First-principles data

α-GeSe (Pnma, #62), F interstitial defect (F(i)), chemical potentials referenced to the elemental phases
functional: r2SCAN+rVV10 with HSE06 band edges
remark: a lower state may be missing; not checked against measurements
formation energy with Fermi level in mid gap: -2.42 eV
most stable charge with Fermi level in mid gap: 1 e

2H-MoSe2 (P63/mmc), B on Mo's site, with the pure elements as reservoirs
functional: rev-vdW-DF2 with HSE06 band edges
remark: a lower state may be missing; not checked against measurements
formation energy with Fermi level in mid gap: 4.66 eV
most stable charge with Fermi level in mid gap: -1 e

α-AlF3 (R-3c), Sn on Al's site, with the pure elements as reservoirs
functional: HSE06
remark: not checked against measurements
formation energy with Fermi level in mid gap: 6.26 eV
most stable charge with Fermi level in mid gap: 1 e
formation energy with Fermi level at valence band top (charge +1): 1.00 eV
formation energy with Fermi level at valence band top (charge 0): 7.51 eV
formation energy with Fermi level at valence band top (charge -1): 14.26 eV

α-Si3N4 (P31c, #159), Ag interstitial defect (Ag(i)), chemical potentials referenced to the elemental phases
functional: HSE06
remark: a lower state may be missing; not checked against measurements
formation energy with Fermi level in mid gap: 2.64 eV
most stable charge with Fermi level in mid gap: 1 e
formation energy with Fermi level at valence band top (charge +1): -0.43 eV
formation energy with Fermi level at valence band top (charge 0): 4.46 eV
formation energy with Fermi level at valence band top (charge -1): 9.40 eV

diamond (C), Ga on a lattice site (Ga(C)), chemical potentials referenced to the elemental phases
functional: rev-vdW-DF2 with HSE06 band edges
remark: not converged with the cell's size; not checked against measurements
formation energy with Fermi level in mid gap: 7.24 eV
most stable charge with Fermi level in mid gap: -1 e

α-GeTe (R3m), Mn on Ge's site, with the pure elements as reservoirs
functional: r2SCAN+rVV10 with HSE06 band edges
remark: not checked against measurements
formation energy with Fermi level in mid gap: -0.85 eV
most stable charge with Fermi level in mid gap: 0.00 e

In4AsP3 (P-43m, #215), Cr interstitial defect (Cr(i)), ordered alloy, chemical potentials referenced to the elemental phases
functional: rev-vdW-DF2 with HSE06 band edges
remark: a lower state may be missing; not checked against measurements
formation energy with Fermi level in mid gap: 1.62 eV
most stable charge with Fermi level in mid gap: 1 e

alpha-SnO, Mg interstitial defect (Mg(i)), chemical potentials referenced to the elemental phases
functional: rev-vdW-DF2 with HSE06 band edges
remark: an unsure finite-size correction; a lower state may be missing; not checked against measurements
formation energy with Fermi level in mid gap: 1.13 eV
most stable charge with Fermi level in mid gap: 2 e

monoclinic ZrO2 (P21/c), B on Zr's site, with the pure elements as reservoirs
functional: HSE06
remark: a hybrid suits this metal reservoir poorly; not checked against measurements
formation energy with Fermi level in mid gap: 5.42 eV
most stable charge with Fermi level in mid gap: -1 e
formation energy with Fermi level at valence band top (charge -1): 8.06 eV

rutile SnO2 (P4_2/mnm, #136), Li interstitial defect (Li(i)), chemical potentials referenced to the elemental phases
functional: r2SCAN with HSE06 band edges
remark: a lower state may be missing; not checked against measurements
formation energy with Fermi level in mid gap: -2.99 eV
most stable charge with Fermi level in mid gap: 1 e

Si, Sn on a lattice site (Sn(Si)), chemical potentials referenced to the elemental phases
functional: r2SCAN with HSE06 band edges
remark: not checked against measurements
formation energy with Fermi level in mid gap: 0.66 eV
most stable charge with Fermi level in mid gap: 0.00 e

cubic Dy2O3, S at the O position (S(O)), chemical potentials referenced to the elemental phases
functional: HSE06
remark: the guest's 4f shell is frozen; not checked against measurements
formation energy with Fermi level in mid gap: 3.90 eV
most stable charge with Fermi level in mid gap: 0.00 e
formation energy with Fermi level at valence band top (charge +4): -1.47 eV
formation energy with Fermi level at valence band top (charge +2): 0.49 eV
formation energy with Fermi level at valence band top (charge 0): 3.90 eV
formation energy with Fermi level at valence band top (charge -1): 9.08 eV

β-Ga2O3 (C2/m, #12), P at the O position (P(O)), Wyckoff position 4i, 3-fold coordinated by Ga at 1.87 Å on average, Δμi = 0 for all elements (elemental references)
functional: rev-vdW-DF2 with HSE06 band edges
remark: not checked against measurements
formation energy with Fermi level in mid gap: 4.94 eV
most stable charge with Fermi level in mid gap: 1 e

GaAs, F at the As position (F(As)), chemical potentials referenced to the elemental phases
functional: rev-vdW-DF2 with HSE06 band edges
remark: not checked against measurements
formation energy with Fermi level in mid gap: -1.12 eV
most stable charge with Fermi level in mid gap: 0.00 e

zircon (ZrSiO4), Ge at the Si position (Ge(Si)), chemical potentials referenced to the elemental phases
functional: r2SCAN with HSE06 band edges
remark: not checked against measurements
formation energy with Fermi level in mid gap: 4.00 eV
most stable charge with Fermi level in mid gap: 0.00 e

MgAl2O4 spinel (Fd-3m), F on O's site, with the pure elements as reservoirs
functional: HSE06
remark: not checked against measurements
formation energy with Fermi level in mid gap: -0.14 eV
most stable charge with Fermi level in mid gap: 1 e
formation energy with Fermi level at valence band top (charge +1): -3.73 eV

ceria (CeO2), F at the O position (F(O)), chemical potentials referenced to the elemental phases
functional: HSE06
remark: not checked against measurements
formation energy with Fermi level in mid gap: -2.35 eV
most stable charge with Fermi level in mid gap: 1 e
formation energy with Fermi level at valence band top (charge +1): -4.16 eV
formation energy with Fermi level at valence band top (charge 0): -1.17 eV

AlSb, Ti at the Al position (Ti(Al)), chemical potentials referenced to the elemental phases
functional: rev-vdW-DF2 with HSE06 band edges
remark: not checked against measurements
formation energy with Fermi level in mid gap: 1.28 eV
most stable charge with Fermi level in mid gap: 0.00 e

CuAu-ordered GaAlAs2 (P-4m2, #115), Rh at the Ga position (Rh(Ga)), ordered alloy, chemical potentials referenced to the elemental phases
functional: rev-vdW-DF2 with HSE06 band edges
remark: not checked against measurements
formation energy with Fermi level in mid gap: 2.06 eV
most stable charge with Fermi level in mid gap: 0.00 e

ZnInGaO4 (R3m, #160), Sn at the Ga position (Sn(Ga)), chemical potentials referenced to the elemental phases
functional: rev-vdW-DF2 with HSE06 band edges
remark: not checked against measurements
formation energy with Fermi level in mid gap: 0.56 eV
most stable charge with Fermi level in mid gap: 1 e

GaSb, Ru interstitial defect (Ru(i)), chemical potentials referenced to the elemental phases
functional: HSE06
remark: an unsure finite-size correction; a lower state may be missing; a hybrid suits this metal reservoir poorly; not checked against measurements
formation energy with Fermi level in mid gap: 2.04 eV
most stable charge with Fermi level in mid gap: 0.00 e
formation energy with Fermi level at valence band top (charge 0): 2.04 eV

GaAl7N8 (Cm), Sn on Ga's site, an ordered alloy, with the pure elements as reservoirs
functional: rev-vdW-DF2 with HSE06 band edges
remark: not checked against measurements
formation energy with Fermi level in mid gap: 2.21 eV
most stable charge with Fermi level in mid gap: 1 e

Al7BN8 (Cm, #8), H interstitial defect (H(i)), ordered alloy, chemical potentials referenced to the elemental phases
functional: HSE06
remark: a lower state may be missing; not checked against measurements
formation energy with Fermi level in mid gap: -0.19 eV
most stable charge with Fermi level in mid gap: 1 e
formation energy with Fermi level at valence band top (charge +1): -2.71 eV
formation energy with Fermi level at valence band top (charge -1): 4.22 eV

rutile MgF2 (P4_2/mnm, #136), Li interstitial defect (Li(i)), chemical potentials referenced to the elemental phases
functional: HSE06
remark: a lower state may be missing; not checked against measurements
formation energy with Fermi level in mid gap: -1.91 eV
most stable charge with Fermi level in mid gap: 1 e
formation energy with Fermi level at valence band top (charge +1): -6.64 eV

rutile TiO2 (P4_2/mnm, #136), C at the O position (C(O)), chemical potentials referenced to the elemental phases
functional: HSE06
remark: an unsure finite-size correction; not checked against measurements
formation energy with Fermi level in mid gap: -0.42 eV
most stable charge with Fermi level in mid gap: 6 e
formation energy with Fermi level at valence band top (charge +6): -10.64 eV

InAl7N8 (Cm, #8), Si at the In position (Si(In)), ordered alloy, chemical potentials referenced to the elemental phases
functional: rev-vdW-DF2 with HSE06 band edges
remark: not checked against measurements
formation energy with Fermi level in mid gap: -3.77 eV
most stable charge with Fermi level in mid gap: 1 e

zinc-blende GeSi, Br at the Ge position (Br(Ge)), chemical potentials referenced to the elemental phases
functional: r2SCAN with HSE06 band edges
remark: a lower state may be missing; not checked against measurements
formation energy with Fermi level in mid gap: 3.34 eV
most stable charge with Fermi level in mid gap: 1 e

InAs, Mg interstitial defect (Mg(i)), chemical potentials referenced to the elemental phases
functional: HSE06
remark: a lower state may be missing; not checked against measurements
formation energy with Fermi level in mid gap: -0.44 eV
most stable charge with Fermi level in mid gap: 2 e
formation energy with Fermi level at valence band top (charge +2): -0.87 eV

MgO, Bi at the Mg position (Bi(Mg)), chemical potentials referenced to the elemental phases
functional: HSE06
remark: not checked against measurements
formation energy with Fermi level in mid gap: 7.26 eV
most stable charge with Fermi level in mid gap: 1 e
formation energy with Fermi level at valence band top (charge +3): 0.87 eV
formation energy with Fermi level at valence band top (charge +2): 2.32 eV
formation energy with Fermi level at valence band top (charge +1): 3.99 eV
formation energy with Fermi level at valence band top (charge 0): 9.95 eV

ferroelectric LiTaO3 (R3c, #161), Zn at the Li position (Zn(Li)), chemical potentials referenced to the elemental phases
functional: HSE06
remark: not checked against measurements
formation energy with Fermi level in mid gap: 1.07 eV
most stable charge with Fermi level in mid gap: 1 e
formation energy with Fermi level at valence band top (charge +1): -1.67 eV
formation energy with Fermi level at valence band top (charge 0): 3.58 eV

ZnO, N interstitial defect (N(i)), chemical potentials referenced to the elemental phases
functional: rev-vdW-DF2 with HSE06 band edges
remark: a lower state may be missing; not checked against measurements
formation energy with Fermi level in mid gap: 3.71 eV
most stable charge with Fermi level in mid gap: 1 e

ZnTe (F-43m), Ge on Zn's site, with the pure elements as reservoirs
functional: rev-vdW-DF2 with HSE06 band edges
remark: not checked against measurements
formation energy with Fermi level in mid gap: 1.74 eV
most stable charge with Fermi level in mid gap: 0.00 e